Experimentally, CaSe (Fm-3m) has a density of 3.82 g/cm³ and a = 5.927 Å. DFT (PBEsol) predicts that rock-salt CaSe (Fm-3m) has a density of 3.897 g/cm³, a mean distance to the nearest neighbour of 2.938 Å, a lattice constant a of 5.876 Å and a mean distance from the Ca site to its 6 nearest neighbours of 2.938 Å.

Measurements on unstrained BaZrO3 (Pm-3m) find an electronic permittivity of 4. DFT (PBE) gives cubic BZO (Pm-3m) (biaxially strained by +3% in the (001) plane) a lowest optical phonon at the zone centre (negative if imaginary) of -83.49 cm⁻¹ and a mean electronic relative permittivity of 4.891.

DFT (r2SCAN) predicts that RuO2 (P42/mnm) (+1.2% biaxial strain in the (001) plane) has a strain normal to the (001) plane of -0.873 %.

PBE+rVV10L gives Pb3SnTi2O9 (lead tin titanium oxide) (Cm) (remark: doubtful: it includes the strain energy of another functional's geometry) a formation energy of -2.1 eV/atom.